Relaxed structures from a DFT study of acetic acid adsorbed on bare tetragonal W2N(001), of the β-Mo2N type

They can include metastable forms and reference structures, such as a clean host or a free molecule. Learned potentials proposed many of the starting structures, and made any amorphous part.

A slab (C2H4N32O2W64), relaxed in r2SCAN+rVV10 with the first 48 atoms held:
104
Lattice="12.1025 0 0 0 12.1025 0 0 0 27" pbc="T T F"
W 3.026 0 5
W 9.077 0 5
W 0 3.026 5
W 6.051 3.026 5
W 3.026 6.051 5
W 9.077 6.051 5
W 0 9.077 5
W 6.051 9.077 5
N 4.538 1.513 5.143
N 10.59 1.513 5.143
N 1.513 4.538 5.143
N 7.564 4.538 5.143
N 4.538 7.564 5.143
N 10.59 7.564 5.143
N 1.513 10.59 5.143
N 7.564 10.59 5.143
W 0 0 5.286
W 6.051 0 5.286
W 3.026 3.026 5.286
W 9.077 3.026 5.286
W 0 6.051 5.286
W 6.051 6.051 5.286
W 3.026 9.077 5.286
W 9.077 9.077 5.286
W 1.513 1.513 6.96
W 7.564 1.513 6.96
W 4.538 4.538 6.96
W 10.59 4.538 6.96
W 1.513 7.564 6.96
W 7.564 7.564 6.96
W 4.538 10.59 6.96
W 10.59 10.59 6.96
N 3.026 0 7.103
N 9.077 0 7.103
N 0 3.026 7.103
N 6.051 3.026 7.103
N 3.026 6.051 7.103
N 9.077 6.051 7.103
N 0 9.077 7.103
N 6.051 9.077 7.103
W 4.538 1.513 7.246
W 10.59 1.513 7.246
W 1.513 4.538 7.246
W 7.564 4.538 7.246
W 4.538 7.564 7.246
W 10.59 7.564 7.246
W 1.513 10.59 7.246
W 7.564 10.59 7.246
N 7.552 1.517 9.047
W 6.045 0.005 9.09
N 1.513 1.512 9.07
W 3.018 3.026 9.148
N 4.535 4.539 9.084
N 10.586 4.534 9.079
W 0.006 6.049 9.14
W 6.043 6.046 9.141
N 1.523 7.562 9.081
N 7.572 7.574 9.073
W 3.036 9.075 9.15
W 9.104 9.085 9.137
N 4.548 10.594 9.068
N 10.611 10.593 9.063
W 0.004 12.085 9.094
W 9.054 3.013 9.153
W 0.012 3.039 9.331
W 6.069 3.021 9.347
W 9.073 6.044 9.339
W 5.986 9.008 9.329
W 12.1 9.08 9.342
W 3.01 12.092 9.339
W 9.069 12.095 9.343
W 3.035 6.06 9.352
W 10.668 1.554 10.934
W 4.551 1.486 10.968
W 7.58 4.543 10.988
W 1.514 4.557 10.98
W 4.54 7.552 10.999
W 10.584 7.572 10.971
W 1.486 10.629 10.98
W 7.563 10.632 10.98
W 7.631 1.488 11.115
W 1.569 1.561 11.079
W 4.55 4.506 11.086
W 10.613 4.548 11.082
W 7.538 7.51 11.073
W 1.484 7.579 11.085
W 4.457 10.542 11.074
N 6.015 0 11.241
W 10.439 10.578 11.157
N 9.022 8.999 11.321
N 12.09 12.097 11.252
N 3.036 3.044 11.377
N 9.105 3.032 11.352
N 6.03 6.026 11.372
N 0 6.055 11.367
N 2.994 9.048 11.382
O 9.749 11.209 12.928
C 8.362 11.257 12.983
O 8.011 0.687 13.076
H 8.692 1.093 13.635
H 8.063 9.606 14.281
C 7.86 10.679 14.28
H 6.786 10.835 14.379
H 8.379 11.126 15.137

A slab (C2H4N32O2W64), relaxed in r2SCAN+rVV10 with the first 48 atoms held:
104
Lattice="12.1025 0 0 0 12.1025 0 0 0 27" pbc="T T F"
W 3.026 0 5
W 9.077 0 5
W 0 3.026 5
W 6.051 3.026 5
W 3.026 6.051 5
W 9.077 6.051 5
W 0 9.077 5
W 6.051 9.077 5
N 4.538 1.513 5.143
N 10.59 1.513 5.143
N 1.513 4.538 5.143
N 7.564 4.538 5.143
N 4.538 7.564 5.143
N 10.59 7.564 5.143
N 1.513 10.59 5.143
N 7.564 10.59 5.143
W 0 0 5.286
W 6.051 0 5.286
W 3.026 3.026 5.286
W 9.077 3.026 5.286
W 0 6.051 5.286
W 6.051 6.051 5.286
W 3.026 9.077 5.286
W 9.077 9.077 5.286
W 1.513 1.513 6.96
W 7.564 1.513 6.96
W 4.538 4.538 6.96
W 10.59 4.538 6.96
W 1.513 7.564 6.96
W 7.564 7.564 6.96
W 4.538 10.59 6.96
W 10.59 10.59 6.96
N 3.026 0 7.103
N 9.077 0 7.103
N 0 3.026 7.103
N 6.051 3.026 7.103
N 3.026 6.051 7.103
N 9.077 6.051 7.103
N 0 9.077 7.103
N 6.051 9.077 7.103
W 4.538 1.513 7.246
W 10.59 1.513 7.246
W 1.513 4.538 7.246
W 7.564 4.538 7.246
W 4.538 7.564 7.246
W 10.59 7.564 7.246
W 1.513 10.59 7.246
W 7.564 10.59 7.246
N 1.523 1.506 9.045
W 0.023 0.012 9.15
W 6.058 -0.001 9.148
N 7.565 1.513 9.07
W 3.03 3.018 9.096
W 9.076 3.045 9.1
N 4.528 4.533 9.069
N 10.57 4.537 9.062
W 12.077 6.044 9.132
W 6.042 6.054 9.15
N 1.506 7.553 9.073
N 7.554 7.566 9.082
W 3.033 9.08 9.142
W 9.072 9.081 9.14
N 4.541 10.588 9.084
N 10.594 10.594 9.079
W 3.01 0.005 9.348
W 0.008 3.033 9.344
W 6.067 3.036 9.339
W 9.079 6.047 9.343
W 3.091 6.12 9.329
W 0.004 9.085 9.339
W 9.065 12.089 9.331
W 6.042 9.068 9.352
W 10.514 1.466 10.935
W 4.528 1.538 10.969
W 1.51 4.502 10.982
W 7.588 4.501 10.981
W 4.539 7.575 10.999
W 10.598 7.555 10.971
W 1.493 10.588 10.989
W 7.561 10.573 10.98
W 1.456 1.548 11.114
W 7.514 1.468 11.079
W 4.617 4.585 11.074
W 1.542 7.623 11.073
W 7.594 7.55 11.085
W 4.528 10.622 11.087
W 10.564 10.576 11.082
N 3.065 3.03 11.25
W 10.729 4.536 11.157
N 9.087 3.029 11.262
N 0.048 6.124 11.309
N 12.079 12.1 11.346
N 6.084 6.08 11.381
N 3.048 9.104 11.373
N 9.076 9.073 11.368
N 6.043 12.086 11.376
O 11.427 3.927 12.933
C 0.71 3.879 12.985
O 1.063 2.341 13.073
H 0.375 1.933 13.623
C 1.212 4.448 14.286
H 1.006 5.52 14.296
H 2.287 4.295 14.386
H 0.695 3.993 15.139

A slab (C2H4N32O2W64), relaxed in r2SCAN+rVV10 with the first 48 atoms held:
104
Lattice="12.1025 0 0 0 12.1025 0 0 0 27" pbc="T T F"
W 3.026 0 5
W 9.077 0 5
W 0 3.026 5
W 6.051 3.026 5
W 3.026 6.051 5
W 9.077 6.051 5
W 0 9.077 5
W 6.051 9.077 5
N 4.538 1.513 5.143
N 10.59 1.513 5.143
N 1.513 4.538 5.143
N 7.564 4.538 5.143
N 4.538 7.564 5.143
N 10.59 7.564 5.143
N 1.513 10.59 5.143
N 7.564 10.59 5.143
W 0 0 5.286
W 6.051 0 5.286
W 3.026 3.026 5.286
W 9.077 3.026 5.286
W 0 6.051 5.286
W 6.051 6.051 5.286
W 3.026 9.077 5.286
W 9.077 9.077 5.286
W 1.513 1.513 6.96
W 7.564 1.513 6.96
W 4.538 4.538 6.96
W 10.59 4.538 6.96
W 1.513 7.564 6.96
W 7.564 7.564 6.96
W 4.538 10.59 6.96
W 10.59 10.59 6.96
N 3.026 0 7.103
N 9.077 0 7.103
N 0 3.026 7.103
N 6.051 3.026 7.103
N 3.026 6.051 7.103
N 9.077 6.051 7.103
N 0 9.077 7.103
N 6.051 9.077 7.103
W 4.538 1.513 7.246
W 10.59 1.513 7.246
W 1.513 4.538 7.246
W 7.564 4.538 7.246
W 4.538 7.564 7.246
W 10.59 7.564 7.246
W 1.513 10.59 7.246
W 7.564 10.59 7.246
N 1.524 1.507 9.079
N 7.568 1.515 9.085
N 4.551 4.538 9.067
N 10.608 4.531 9.067
W 0.006 6.046 9.08
W 6.045 6.045 9.07
N 1.502 7.561 9.067
N 7.547 7.564 9.084
W 3.005 9.085 9.147
N 4.525 10.589 9.079
N 10.581 10.582 9.084
W 0.004 12.099 9.137
W 6.048 12.1 9.141
W 3.041 3.023 9.15
W 9.091 3.036 9.173
W 9.051 9.075 9.174
W 6 2.978 9.336
W 12.1 3.019 9.334
W 3.018 6.043 9.33
W 9.094 6.054 9.3
W 0.039 9.118 9.338
W 6.066 9.093 9.341
W 3.028 0.003 9.354
W 9.069 12.099 9.352
W 4.551 1.502 10.995
W 10.593 1.516 10.987
W 1.488 4.566 10.972
W 7.562 4.622 10.974
W 4.531 7.543 10.956
W 10.619 7.53 10.951
W 1.504 10.603 10.988
W 7.556 10.572 10.997
W 1.481 1.539 11.082
W 7.546 1.527 11.087
W 4.436 4.483 11.077
W 10.444 4.543 11.133
W 7.705 7.512 11.111
W 1.619 7.612 11.074
W 4.57 10.566 11.084
W 10.611 10.619 11.086
N 0.03 6.044 11.206
N 5.986 6.068 11.19
N 0.007 0.011 11.372
N 6.055 0 11.368
N 2.992 2.983 11.385
N 9.043 2.972 11.388
N 3.046 9.127 11.387
N 9.116 9.12 11.375
O 8.189 5.994 12.59
C 9.548 5.645 12.906
O 10.277 6.937 13.037
H 9.756 7.537 13.597
H 8.994 4.048 14.211
C 9.552 4.984 14.264
H 10.574 4.764 14.573
H 9.074 5.628 15.014

A slab (C2H4N32O2W64), relaxed in r2SCAN+rVV10 with the first 48 atoms held:
104
Lattice="12.1025 0 0 0 12.1025 0 0 0 27" pbc="T T F"
W 3.026 0 5
W 9.077 0 5
W 0 3.026 5
W 6.051 3.026 5
W 3.026 6.051 5
W 9.077 6.051 5
W 0 9.077 5
W 6.051 9.077 5
N 4.538 1.513 5.143
N 10.59 1.513 5.143
N 1.513 4.538 5.143
N 7.564 4.538 5.143
N 4.538 7.564 5.143
N 10.59 7.564 5.143
N 1.513 10.59 5.143
N 7.564 10.59 5.143
W 0 0 5.286
W 6.051 0 5.286
W 3.026 3.026 5.286
W 9.077 3.026 5.286
W 0 6.051 5.286
W 6.051 6.051 5.286
W 3.026 9.077 5.286
W 9.077 9.077 5.286
W 1.513 1.513 6.96
W 7.564 1.513 6.96
W 4.538 4.538 6.96
W 10.59 4.538 6.96
W 1.513 7.564 6.96
W 7.564 7.564 6.96
W 4.538 10.59 6.96
W 10.59 10.59 6.96
N 3.026 0 7.103
N 9.077 0 7.103
N 0 3.026 7.103
N 6.051 3.026 7.103
N 3.026 6.051 7.103
N 9.077 6.051 7.103
N 0 9.077 7.103
N 6.051 9.077 7.103
W 4.538 1.513 7.246
W 10.59 1.513 7.246
W 1.513 4.538 7.246
W 7.564 4.538 7.246
W 4.538 7.564 7.246
W 10.59 7.564 7.246
W 1.513 10.59 7.246
W 7.564 10.59 7.246
W 6.071 6.065 8.976
W 6.041 12.09 8.991
N 1.508 1.513 9.082
N 7.561 1.504 9.073
N 10.594 4.541 9.084
N 4.545 4.554 9.102
W 0.005 6.054 9.136
N 7.563 7.545 9.064
N 1.521 7.58 9.08
W 3.018 9.102 9.147
N 4.541 10.61 9.06
N 10.584 10.574 9.077
W 12.099 12.1 9.136
W 3.022 3.046 9.166
W 9.066 3.018 9.173
W 9.077 9.057 9.151
W 9.098 0.023 9.338
W 3.005 6.013 9.346
W 9.097 6.071 9.344
W 0.001 9.077 9.349
W 6.059 9.083 9.314
W 2.995 12.078 9.341
W 0 3.031 9.354
W 6.056 3.015 9.357
W 4.565 7.576 10.933
W 7.541 10.61 10.944
W 4.641 1.452 10.991
W 10.604 1.497 10.992
W 1.504 4.555 10.999
W 7.417 4.568 11.008
N 6.048 6.157 11.04
W 10.608 7.535 10.985
W 1.497 10.61 10.983
W 1.531 1.526 11.084
W 4.504 4.427 11.143
W 10.545 4.537 11.088
W 1.528 7.538 11.083
W 7.646 7.712 11.075
W 4.48 10.442 11.065
W 10.585 10.619 11.077
N 6.054 12.038 11.071
W 7.626 1.601 11.173
N 0.015 0.018 11.368
N 2.994 3.003 11.4
N 9.123 3.045 11.417
N 12.091 6.034 11.365
N 2.954 9.043 11.391
N 9.151 9.133 11.393
O 5.925 4.298 12.719
O 5.286 1.583 12.977
C 6.562 1.754 13.019
H 5.919 5.105 13.248
H 8.01 2.687 14.289
C 7.116 2.067 14.373
H 7.419 1.125 14.844
H 6.368 2.551 15.003

A slab (C2H4N32O2W64), relaxed in rev-vdW-DF2 with the first 48 atoms held:
104
Lattice="12.1522 0 0 0 12.1522 0 0 0 27.1107" pbc="T T F"
W 3.038 0 5.021
W 9.114 0 5.021
W 0 3.038 5.021
W 6.076 3.038 5.021
W 3.038 6.076 5.021
W 9.114 6.076 5.021
W 0 9.114 5.021
W 6.076 9.114 5.021
N 4.557 1.519 5.164
N 10.633 1.519 5.164
N 1.519 4.557 5.164
N 7.595 4.557 5.164
N 4.557 7.595 5.164
N 10.633 7.595 5.164
N 1.519 10.633 5.164
N 7.595 10.633 5.164
W 0 0 5.308
W 6.076 0 5.308
W 3.038 3.038 5.308
W 9.114 3.038 5.308
W 0 6.076 5.308
W 6.076 6.076 5.308
W 3.038 9.114 5.308
W 9.114 9.114 5.308
W 1.519 1.519 6.989
W 7.595 1.519 6.989
W 4.557 4.557 6.989
W 10.633 4.557 6.989
W 1.519 7.595 6.989
W 7.595 7.595 6.989
W 4.557 10.633 6.989
W 10.633 10.633 6.989
N 3.038 0 7.132
N 9.114 0 7.132
N 0 3.038 7.132
N 6.076 3.038 7.132
N 3.038 6.076 7.132
N 9.114 6.076 7.132
N 0 9.114 7.132
N 6.076 9.114 7.132
W 4.557 1.519 7.276
W 10.633 1.519 7.276
W 1.519 4.557 7.276
W 7.595 4.557 7.276
W 4.557 7.595 7.276
W 10.633 7.595 7.276
W 1.519 10.633 7.276
W 7.595 10.633 7.276
N 1.518 1.521 9.124
N 7.598 1.517 9.093
W 9.104 3.026 9.132
N 4.565 4.562 9.127
N 10.629 4.555 9.112
N 1.52 7.59 9.122
N 7.588 7.604 9.103
W 9.111 9.089 9.061
N 4.556 10.639 9.117
N 10.627 10.615 9.113
W 6.077 0.03 9.173
W 3.049 3.045 9.179
W 0.007 6.065 9.183
W 6.074 6.086 9.191
W 3.035 9.107 9.178
W 12.145 12.134 9.199
W 3.036 0.008 9.385
W 9.13 0.022 9.397
W 6.08 3.019 9.403
W 12.145 3.038 9.376
W 3.041 6.083 9.391
W 9.105 6.066 9.372
W 0 9.14 9.387
W 6.007 9.059 9.368
W 4.516 1.507 11.034
W 10.656 1.6 11.025
W 1.531 4.55 11.037
W 7.642 4.576 11.022
W 10.612 7.602 11.005
W 1.529 10.638 11.048
W 1.508 1.542 11.137
W 4.552 4.554 11.141
W 10.676 4.631 11.131
W 7.533 7.524 11.12
W 1.487 7.608 11.136
W 4.544 7.6 11.056
W 4.529 10.62 11.13
W 7.669 10.617 11.052
W 7.533 1.471 11.243
N 9.145 9.07 11.168
W 10.642 10.738 11.191
N 9.118 3.049 11.287
N 0.031 0.037 11.418
N 3.03 3.044 11.41
N 6.049 6.047 11.43
N 0.027 6.088 11.415
N 3.025 9.103 11.404
N 6.008 12.132 11.364
C 8.454 10.899 13.009
O 9.754 10.955 13.068
O 7.476 1.647 13.176
H 8.102 2.276 13.577
H 6.746 11.401 14.214
C 7.754 10.982 14.328
H 7.652 9.954 14.718
H 8.333 11.572 15.055

A slab (C2H4N32O2W64), relaxed in vdW-DF2 with the first 48 atoms held:
104
Lattice="12.4571 0 0 0 12.4571 0 0 0 27.7911" pbc="T T F"
W 3.115 0 5.146
W 9.343 0 5.146
W 0 3.115 5.146
W 6.228 3.115 5.146
W 3.115 6.228 5.146
W 9.343 6.228 5.146
W 0 9.343 5.146
W 6.228 9.343 5.146
N 4.671 1.557 5.294
N 10.9 1.557 5.294
N 1.557 4.671 5.294
N 7.786 4.671 5.294
N 4.671 7.786 5.294
N 10.9 7.786 5.294
N 1.557 10.9 5.294
N 7.786 10.9 5.294
W 0 0 5.441
W 6.228 0 5.441
W 3.115 3.115 5.441
W 9.343 3.115 5.441
W 0 6.228 5.441
W 6.228 6.228 5.441
W 3.115 9.343 5.441
W 9.343 9.343 5.441
W 1.557 1.557 7.164
W 7.786 1.557 7.164
W 4.671 4.671 7.164
W 10.9 4.671 7.164
W 1.557 7.786 7.164
W 7.786 7.786 7.164
W 4.671 10.9 7.164
W 10.9 10.9 7.164
N 3.115 0 7.311
N 9.343 0 7.311
N 0 3.115 7.311
N 6.228 3.115 7.311
N 3.115 6.228 7.311
N 9.343 6.228 7.311
N 0 9.343 7.311
N 6.228 9.343 7.311
W 4.671 1.557 7.458
W 10.9 1.557 7.458
W 1.557 4.671 7.458
W 7.786 4.671 7.458
W 4.671 7.786 7.458
W 10.9 7.786 7.458
W 1.557 10.9 7.458
W 7.786 10.9 7.458
W 6.204 0.001 9.252
N 7.79 7.808 9.343
N 10.93 10.916 9.332
W 12.455 12.451 9.313
N 7.758 1.523 9.378
N 1.552 1.552 9.363
W 3.108 3.124 9.414
W 9.323 3.105 9.434
N 4.677 4.67 9.368
N 10.895 4.662 9.361
W 0.026 6.24 9.366
W 6.214 6.214 9.377
N 1.566 7.784 9.365
W 3.112 9.333 9.415
W 9.385 9.338 9.379
N 4.68 10.909 9.355
W 9.342 6.224 9.641
W 6.115 9.25 9.65
W 9.34 0.018 9.695
W 0.024 3.139 9.663
W 6.261 3.103 9.702
W 3.113 6.222 9.688
W 12.43 9.352 9.679
W 3.092 12.446 9.673
W 4.713 1.431 11.29
W 11.017 1.527 11.3
W 1.517 4.712 11.334
W 7.753 4.777 11.316
W 10.926 7.726 11.309
W 1.485 10.982 11.334
W 7.731 10.952 11.337
W 1.691 1.686 11.442
W 4.635 4.601 11.444
W 10.903 4.693 11.427
W 4.71 7.737 11.357
W 1.542 7.836 11.439
W 7.756 7.785 11.402
W 4.482 10.758 11.435
N 12.451 -0.001 11.544
W 10.683 10.822 11.482
N 6.197 12.438 11.459
W 7.998 1.773 11.555
N 9.321 9.2 11.594
N 9.457 3.245 11.733
N 0.027 6.23 11.672
N 6.195 6.214 11.69
N 3.15 3.149 11.759
N 3.039 9.274 11.759
C 8.525 11.212 13.357
O 9.828 11.199 13.424
O 7.705 1.734 13.503
H 8.179 2.349 14.087
H 6.839 11.836 14.546
C 7.814 11.369 14.678
H 7.657 10.365 15.093
H 8.415 11.943 15.388

A slab (C2H4N32O2W64), relaxed in rev-vdW-DF2 with the first 48 atoms held:
104
Lattice="12.1522 0 0 0 12.1522 0 0 0 27.1107" pbc="T T F"
W 3.038 0 5.021
W 9.114 0 5.021
W 0 3.038 5.021
W 6.076 3.038 5.021
W 3.038 6.076 5.021
W 9.114 6.076 5.021
W 0 9.114 5.021
W 6.076 9.114 5.021
N 4.557 1.519 5.164
N 10.633 1.519 5.164
N 1.519 4.557 5.164
N 7.595 4.557 5.164
N 4.557 7.595 5.164
N 10.633 7.595 5.164
N 1.519 10.633 5.164
N 7.595 10.633 5.164
W 0 0 5.308
W 6.076 0 5.308
W 3.038 3.038 5.308
W 9.114 3.038 5.308
W 0 6.076 5.308
W 6.076 6.076 5.308
W 3.038 9.114 5.308
W 9.114 9.114 5.308
W 1.519 1.519 6.989
W 7.595 1.519 6.989
W 4.557 4.557 6.989
W 10.633 4.557 6.989
W 1.519 7.595 6.989
W 7.595 7.595 6.989
W 4.557 10.633 6.989
W 10.633 10.633 6.989
N 3.038 0 7.132
N 9.114 0 7.132
N 0 3.038 7.132
N 6.076 3.038 7.132
N 3.038 6.076 7.132
N 9.114 6.076 7.132
N 0 9.114 7.132
N 6.076 9.114 7.132
W 4.557 1.519 7.276
W 10.633 1.519 7.276
W 1.519 4.557 7.276
W 7.595 4.557 7.276
W 4.557 7.595 7.276
W 10.633 7.595 7.276
W 1.519 10.633 7.276
W 7.595 10.633 7.276
W 6.093 6.091 9.034
N 1.516 1.521 9.125
N 7.596 1.512 9.104
N 4.562 4.568 9.139
N 10.635 4.558 9.128
N 1.523 7.604 9.122
N 7.599 7.583 9.106
N 4.555 10.647 9.103
N 10.632 10.622 9.12
W 6.07 12.14 9.052
W 12.149 -0.001 9.174
W 9.101 3.031 9.214
W 3.036 3.057 9.207
W 0.004 6.077 9.175
W 3.026 9.132 9.184
W 9.118 9.1 9.189
W 9.129 0.02 9.382
W -0.001 3.042 9.398
W 6.081 3.026 9.397
W 3.025 6.043 9.39
W 9.132 6.095 9.385
W 0.002 9.114 9.393
W 6.082 9.118 9.36
W 3.007 12.125 9.381
W 4.578 7.61 10.999
W 10.649 7.568 11.046
W 7.578 10.646 11.008
W 1.505 10.654 11.045
W 1.533 1.532 11.138
W 4.651 1.463 11.052
W 10.646 1.506 11.055
W 1.511 4.571 11.059
W 7.458 4.58 11.068
W 10.595 4.555 11.143
N 6.072 6.184 11.108
W 1.541 7.58 11.137
W 7.672 7.724 11.129
W 4.505 10.507 11.118
W 10.623 10.654 11.133
N 6.082 12.086 11.143
W 7.635 1.595 11.221
W 4.543 4.455 11.194
N 0.01 0.013 11.402
N 3.014 3.02 11.434
N 9.15 3.054 11.449
N 12.146 6.067 11.398
N 2.981 9.094 11.431
N 9.177 9.156 11.433
O 5.958 4.311 12.784
O 5.306 1.597 13.045
C 6.59 1.752 13.089
H 5.958 5.127 13.319
H 8.051 2.659 14.381
C 7.153 2.027 14.451
H 7.467 1.067 14.896
H 6.401 2.491 15.107

A slab (C2H4N32O2W64), relaxed in vdW-DF2 with the first 48 atoms held:
104
Lattice="12.4571 0 0 0 12.4571 0 0 0 27.7911" pbc="T T F"
W 3.115 0 5.146
W 9.343 0 5.146
W 0 3.115 5.146
W 6.228 3.115 5.146
W 3.115 6.228 5.146
W 9.343 6.228 5.146
W 0 9.343 5.146
W 6.228 9.343 5.146
N 4.671 1.557 5.294
N 10.9 1.557 5.294
N 1.557 4.671 5.294
N 7.786 4.671 5.294
N 4.671 7.786 5.294
N 10.9 7.786 5.294
N 1.557 10.9 5.294
N 7.786 10.9 5.294
W 0 0 5.441
W 6.228 0 5.441
W 3.115 3.115 5.441
W 9.343 3.115 5.441
W 0 6.228 5.441
W 6.228 6.228 5.441
W 3.115 9.343 5.441
W 9.343 9.343 5.441
W 1.557 1.557 7.164
W 7.786 1.557 7.164
W 4.671 4.671 7.164
W 10.9 4.671 7.164
W 1.557 7.786 7.164
W 7.786 7.786 7.164
W 4.671 10.9 7.164
W 10.9 10.9 7.164
N 3.115 0 7.311
N 9.343 0 7.311
N 0 3.115 7.311
N 6.228 3.115 7.311
N 3.115 6.228 7.311
N 9.343 6.228 7.311
N 0 9.343 7.311
N 6.228 9.343 7.311
W 4.671 1.557 7.458
W 10.9 1.557 7.458
W 1.557 4.671 7.458
W 7.786 4.671 7.458
W 4.671 7.786 7.458
W 10.9 7.786 7.458
W 1.557 10.9 7.458
W 7.786 10.9 7.458
W 6.239 6.237 9.249
W 6.212 12.442 9.217
N 7.775 1.542 9.379
N 1.554 1.55 9.36
W 3.1 3.113 9.422
W 9.361 3.091 9.416
N 4.693 4.691 9.41
N 10.91 4.684 9.355
W 0.024 6.237 9.365
N 1.567 7.797 9.362
N 7.782 7.784 9.355
W 9.357 9.332 9.411
W 3.108 9.351 9.41
N 4.68 10.927 9.353
N 10.897 10.894 9.358
W 12.444 12.439 9.368
W 9.35 0.036 9.675
W 6.193 3.102 9.717
W 12.441 3.113 9.661
W 3.114 6.196 9.69
W 9.339 6.234 9.66
W 6.202 9.316 9.657
W 0.012 9.356 9.683
W 3.044 12.393 9.68
W 4.808 1.464 11.328
W 10.945 1.512 11.344
W 1.477 4.717 11.315
W 7.755 4.8 11.296
W 10.958 7.728 11.322
W 4.79 7.753 11.3
W 7.726 10.958 11.278
W 1.533 1.589 11.429
W 10.824 4.652 11.425
W 1.59 7.814 11.438
W 7.906 7.952 11.435
W 4.524 10.707 11.432
W 10.822 10.886 11.431
W 1.515 10.953 11.356
N 6.229 12.388 11.371
W 7.857 1.766 11.545
N 6.244 6.238 11.457
W 4.441 4.511 11.56
N 2.984 3.036 11.732
N 12.442 6.217 11.651
N 9.402 9.379 11.749
N 12.442 12.437 11.667
N 9.413 3.146 11.76
N 3.045 9.269 11.771
O 5.485 1.67 13.342
C 6.772 1.915 13.4
O 4.646 4.691 13.509
H 5.183 5.423 13.851
C 7.251 2.337 14.775
H 8.305 2.617 14.765
H 6.643 3.174 15.135
H 7.112 1.507 15.476
